Simulation summary

I-AuBr in I41/amd, -1% biaxial strain in the (110) plane by PBE+D3(BJ) -> ΔE vs. the undeformed cell 0.275 meV/atom, average in-plane normal stress (+ tensile, − compressive) -0.159 GPa
Hf2ZrTiO8 in Pm, +4.5% biaxial strain in the (010) plane by PBEsol -> ΔE vs. the undeformed cell 43.75 meV/atom, average in-plane normal stress (+ tensile, − compressive) 13.18 GPa
SnGeTe<sub>2</sub> in C2/m, under biaxial strain of +1.5% in the (100) plane, other dimensions fixed by r2SCAN -> ΔE vs. the undeformed cell 3.392 meV/atom, average in-plane normal stress (+ tensile, − compressive) 1.157 GPa
WVSe<sub>2</sub>Te<sub>2</sub>, 2D form, uniaxial strain of +6% parallel to the shortest primitive vector by PET-MAD-S 1.6 (machine-learned potential) -> ΔE vs. the undeformed cell 22.93 meV/atom, uniaxial stress (tension positive) 3.396 N/m